trigonal Pt<sub>2</sub>S<sub>10</sub>Sn<sub>2</sub>V (P-3m1, no. 164) (constrained to the VSn<sub>2</sub>Pt<sub>2</sub>Se<sub>10</sub> lattice) was studied in r²SCAN+D3(BJ), where its calculated bandgap energy equals 0.00 eV.

rhombohedral Be<sub>3</sub>STe<sub>3</sub>Zn (R3m, no. 160) (Cm site ordering, fraction of unlike pairs = 50%) was studied in PET-OMAD-S+D3(BJ) (machine-learned potential), where its volume equals 20.6 Å3/atom.

Within r2SCAN, tetragonal Co<sub>3</sub>FeSc<sub>4</sub> (P4/mmm, no. 123) is found to have a spin polarisation in the vicinity of the Fermi level of -36.50 % and a maximum atom-resolved spin moment of 2.424 μB.

Within LDA, cubic CoFe<sub>2</sub>Si (Fm-3m, no. 225) is found to have a formation energy of -0.32 eV per atom.

As measured, CO2 (solid, Pa-3) at ambient pressure has a density of 1.56 g/cm³ (solid). CO<sub>2</sub> phase III (at 2 gigapascals) was studied in HSE06+D3, where its length of lattice vector a equals 5.229 Å, its unit cell dimension b equals 4.681 Å, its unit-cell parameter c equals 6.316 Å, its calculated density equals 1.891 g/cm3, its avg. NN distance r<sub>NN</sub> equals 1.161 Å and its minimum distance from O to its nearest neighbors equals 1.161 Å.

orthorhombic AlO<sub>5</sub>Zr<sub>2</sub> (Cmcm, no. 63) was studied in LDA (remark: doubtful: it includes the strain energy of another functional's geometry), where its formation energy equals -3.51 eV per atom.

triclinic Bi<sub>2</sub>C<sub>15</sub>O<sub>15</sub>W<sub>3</sub> (P-1, no. 2) (at 0.5 gigapascals) was studied in rVV10 (remark: doubtful: the cell isn't fully relaxed), where its minimum optical phonon frequency ω<sub>min</sub> at the Γ point (imaginary modes negative) equals 17.15 cm-1.

orthorhombic CaNSbSr<sub>2</sub> (Imma, no. 74) was studied in PBEsol, where its K<sub>0</sub> equals 54 GPa.